Computed values

## ordered Sc0.5Al0.5N in R3m, rhombohedral, -3% isotropic strain within the (11-20) plane
DD-PBE0 results
theoretical smallest direct gap: 4.327 eV

## Ta5V in P4/mmm, tetragonal
DFT-PBEsol results
remark: without LO-TO splitting
highest zone-center phonon: 208 cm-1

## LiScAuGa in F-43m, cubic
PET-MAD-S 1.6 (machine-learned potential) results
lowest optical phonon at the zone centre (negative if imaginary): 131.9 cm⁻¹

## Mg2SnZn2O5 in R3m, rhombohedral
BEEF-vdW results
theoretical band gap: 0.00 eV

## nickel monosulfide in Fm-3m, cubic
DFT-PBEsol results
density: 5.967 g/cm³
mean distance to the nearest neighbour: 2.329 Å
lattice constant a: 4.657 Å
mean distance from the Ni site to its 6 nearest neighbours: 2.329 Å
experiment: NiS (phase not stated): density 5.3 g/cm³

## CuAlSnSe4 in I-4, tetragonal, -2% isotropic strain within the (001) plane
LAK results
volume: 25.8 Å³/atom

## La2Ag2Al in Immm, orthorhombic, fixed Ca2Ag2Al cell
DFT-r2SCAN results
lowest optical phonon at the zone centre (negative if imaginary): 58.17 cm⁻¹

## Sr3Ca3GeO8 in C2/m, monoclinic, +3% isotropic strain within the (001) plane
DFT-r2SCAN results
static dielectric constant: 19.3

## double perovskite barium zinc tungstate
DFT-HSE06 results
theoretical smallest direct gap: 4.638 eV

## Cu2Au2SnPbO4 in C2, monoclinic
DFT-PBEsol results
remark: doubtful
hole mass (harmonic mean over directions): 0.688 m_e

## MgSbSe2Br in C2/m, monoclinic
DFT-r2SCAN results
lowest optical phonon at the zone centre (negative if imaginary): 43.61 cm⁻¹

## TaGaAs in P4/nmm, tetragonal
DFT-r2SCAN results
resistivity at 300 K: 23.4 μΩ cm

## K2AgCuTe2 in P-6m2, hexagonal
DFT-HSE06 results
theoretical smallest direct gap: 1.360 eV

## aluminum oxide in R3m, rhombohedral, +3% isotropic strain within the (0001) plane
DFT-HSE06 results
theoretical smallest direct gap: 5.472 eV
experiment: unstrained Al2O3 (α, R-3c): band gap 8.8 eV (300 K)

## Hf2PTe2 in C2/m, monoclinic
HSE06+D3(BJ) results
density of states within about 0.4 eV of the Fermi level: 0.264 states/eV per atom

## Ge2In2STe4 in P-3m1, trigonal
SCAN+rVV10 results
remark: doubtful: the cell isn't fully relaxed
volume: 27.5 Å³/atom

## Ti2Ag4Ni2B in I4/mmm, tetragonal
PBEsol+SOC results
density of states within about 0.2 eV of the Fermi level: 1.133 states/eV per atom
largest spin moment on one atom: 1.074 μB
largest orbital moment on one atom, in size: 0.006 μB

## thallium(I) iodide in P21/m, monoclinic
DD-RSH-CAM results
theoretical band gap: 2.81 eV
experiment: TlI (Cmcm): band gap 2.8 eV

## Cs2Ge2O3 in R-3m, rhombohedral
GAM results
formation energy: -1.28 eV/atom

## ordered TlGaSe1.5Te0.5 in R3m, rhombohedral, +1.6% isotropic strain within the (0001) plane
PET-OMat-S+D3(BJ) (machine-learned potential) results
remark: without LO-TO splitting
highest zone-center phonon: 270 cm-1

## CsHS in P21/m
DFT-r2SCAN results
density: 2.951 g/cm³
mean distance to the nearest neighbour: 1.972 Å
lattice constant a: 4.880 Å
lattice constant b: 5.392 Å
lattice constant c: 7.265 Å
β of the conventional cell: 102.3 °

## ZnN6 in C2, monoclinic, -2.4% biaxial strain in (001), no Poisson relaxation
DFT-PBEsol results
static dielectric constant: 5.5

## WO2 in Fm-3m, -0.5% biaxial strain in the (001) plane
PET-MAD-S 1.6 (machine-learned potential) results
remark: without LO-TO splitting
highest zone-center phonon: 537 cm-1

## Sc2AsTe in P63/mmc, hexagonal, -2% isotropic strain within the (0001) plane
DFT-PBEsol results
remark: without LO-TO splitting
highest zone-center phonon: 275 cm-1

## TlAuI2 in C2/m, monoclinic
TPSS results
formation energy: -0.35 eV/atom

## ordered YHg0.75Zn0.25 in P4/mmm, tetragonal, at p = 8 GPa
r2SCAN+SOC results
volume: 22.4 Å³/atom

## aluminium arsenate in Cmmm, orthorhombic
DFT-r2SCAN results
density: 5.133 g/cm³
mean distance to the nearest neighbour: 1.828 Å
lattice constant a: 5.995 Å
lattice constant b: 6.328 Å
lattice constant c: 2.829 Å
shortest distance from Al to another atom: 1.855 Å
experiment: AlAsO4 (P3121): density 3.25 g/cm³

## Ta4CSb2P in P-3m1, trigonal
PET-OMat-S (machine-learned potential) results
formation energy: -0.26 eV/atom

## ordered Ga0.2In0.8As in Cm, monoclinic
PET-MAD-S 1.6 (machine-learned potential) results
elastic Debye temperature: 247.2 K

## ordered MgSe0.25Te0.75 in I-42m, tetragonal, +1.6% biaxial strain in (001), no Poisson relaxation
PET-OMat-S+D3(BJ) (machine-learned potential) results
energy relative to the unstrained cell: 3.917 meV/atom
mean in-plane stress, positive in tension: 1.225 GPa

## ordered Ga2SnTe0.5S0.5 in I-4, tetragonal
DFT-PBEsol results
volume: 27.1 Å³/atom

## Fr2ZnF5 in P4/mmm
DFT-HSE06 results
lowest optical phonon at the zone centre (negative if imaginary): 39.72 cm⁻¹